First-principles data

* Ag2GeSTe2 (Cmc2_1), (100) slab, 19.5 Å film: PBEsol VBM depth below vacuum 4.9 eV